{"compound": "monoclinic ZrO2", "system": "Ir-on-Zr substitution (IrZr), charge +2, spin 3/2, about C1 symmetry, nucleus: Zr with 7 O at 2.04 to 2.25 Å, 3.23 Å from the atom with the most spin", "method": "r2SCAN on HSE06 geometries", "remark": "not checked against measurements", "quadrupole interaction constant eQV_zz/h for zirconium-91 [MHz]": 21.4}